First-principles data

| compound | system | functional | remark | result |
|---|---|---|---|---|
| the reaction SiF(CH3)3* → SiF(CH3)2* + CH3* on Mo(110) | - | RPBE//rev-vdW-DF2 | a lower path, on which other bonds change too, may exist; the reactant is unbound in this method, so this means little | activation energy (Ea) relative to the adsorbed reactant state 1.80 eV |
| dissociation of adsorbed NCCN into adsorbed CCN and N on Ir(211) | - | r2SCAN+rVV10//rev-vdW-DF2 | the same calculation in rev-vdW-DF2 missed its lab check | activation energy (Ea) relative to the adsorbed reactant state 0.56 eV |
| CCCC* dissociation to 2 C2* on the Si termination of NbSi₂(10-12) | - | r2SCAN+rVV10//rev-vdW-DF2 | the same calculation in rev-vdW-DF2 missed its lab check | activation energy (Ea) relative to the adsorbed reactant state 1.47 eV |
| the reaction SiCl3N(C(CH3)(NCH3))(CH3)* → Me-amd* + SiCl3* on Si-terminated IrSi(011) (axes b < a < c) | Me-amd: N,N'-dimethylacetamidinate | rev-vdW-DF2 | this method missed its lab check; a lower, chelated state may have been missed; only an estimate, as no saddle converged | activation energy (Ea) relative to the adsorbed reactant state 0.64 eV |
| splitting of surface-bound MoCl₄ into surface-bound MoCl₃ and one chlorine adatom on the (001) face of beta-Mo₂N terminated by molybdenum and nitrogen | - | rev-vdW-DF2 | this method missed its lab check; it probably has a faster way to split | activation energy (Ea) relative to the adsorbed reactant state 0.53 eV; apparent activation energy relative to the gas-phase reactant -5.34 eV |
| the reaction H2O* → OH* + H* on N-terminated ε-TaN(10-11) | - | rev-vdW-DF2 | this method missed its lab check | activation energy (Ea) relative to the adsorbed reactant state 0.17 eV; apparent activation energy relative to the gas-phase reactant -1.12 eV |
| dissociation of Si(CH₃)₂(OC(CH₃)(CHC(CH₃)(O)))* into Si(CH₃)(OC(CH₃)(CHC(CH₃)(O)))* and CH₃* on Co(0001) | - | r2SCAN+rVV10//rev-vdW-DF2 | the same calculation in rev-vdW-DF2 missed its lab check; its magnetic state may differ from rev-vdW-DF2's | activation energy (Ea) relative to the adsorbed reactant state 0.79 eV |
| HfSi(210) surface reaction CH₃N* → CH₂N* + H* (Si-terminated slab, cell edges b < c < a) | - | rev-vdW-DF2 | this method missed its lab check | activation energy (Ea) relative to the adsorbed reactant state 0.92 eV |
| reaction Al(CH3CH(CH2)CH3)(hfac)* → Al(hfac)* + CH3CH(CH2)CH3* on Al-terminated θ-CuAl2(001) | hfac: hexafluoroacetylacetonate | rev-vdW-DF2 | this method missed its lab check | activation energy (Ea) relative to the adsorbed reactant state 1.22 eV |
| surface reaction O₃_ads → O₂_ads + O_ads on Rh(111) with 6.0 × 10¹⁴ cm⁻² of preadsorbed O | 1.01 nm² cell | RPBE//rev-vdW-DF2 | an adsorbed state may be short-lived; it may split as it lands | activation energy (Ea) relative to the adsorbed reactant state 0.04 eV |
| the reaction PH2* → PH* + H* on Al/Ni-terminated NiAl(110) | - | r2SCAN+rVV10//rev-vdW-DF2 | the same calculation in rev-vdW-DF2 missed its lab check | activation energy (Ea) relative to the adsorbed reactant state 0.29 eV |
| H–N bond cleavage in adsorbed NH on Ru(0001), leaving H* and N* | - | r2SCAN+rVV10//rev-vdW-DF2 | the same calculation in rev-vdW-DF2 missed its lab check | activation energy (Ea) relative to the adsorbed reactant state 1.10 eV |
| reaction Sc(CH3NCH2)(N(CH3)2)* → Sc(N(CH3)2)* + CH3NCH2* on Al/Sc-terminated Al3Sc(111) | - | r2SCAN+rVV10//rev-vdW-DF2 | the same calculation in rev-vdW-DF2 missed its lab check | activation energy (Ea) relative to the adsorbed reactant state 1.10 eV |
| reaction TiI* → Ti* + I* on Si-terminated TiSi(210) (axes b < c < a) | - | RPBE//rev-vdW-DF2 | the top lies below the separated reactants or products | activation energy (Ea) relative to the adsorbed reactant state 1.05 eV |
| decomposition step of surface-bound cyclic C(O)CH₂CHCHCHCHCHCH to cyclic C(O)CHCHCHCHCHCHCH plus adsorbed H on Cu(111) | - | r2SCAN+rVV10//rev-vdW-DF2 | the same calculation in rev-vdW-DF2 missed its lab check | activation energy (Ea) relative to the adsorbed reactant state 1.16 eV; apparent activation energy relative to the gas-phase reactant -0.75 eV |
| ligand dissociation step Al(N(CH₃)₂)(C₂H₅)_ads → Al(N(CH₃)₂)_ads + C₂H₅_ads on the Al-terminated Al₃Ta(110) slab | - | r2SCAN+rVV10//rev-vdW-DF2 | the same calculation in rev-vdW-DF2 missed its lab check; the saddle has no imaginary mode on a rigid slab | activation energy (Ea) relative to the adsorbed reactant state 1.10 eV |